DFT results

polar orthorhombic (Pca21) HfO2 with Mg on 3.12% of the cation sites and compensating vacancies on 1.56% of the O sites, (001) film at +3% biaxial strain, one quasi-random Hf31MgO63 cell; r²SCAN+rVV10; average Born effective charge of Mg: 2.23 e; average Born effective charge of Hf: 5.16 e; average Born effective charge of O: -2.57 e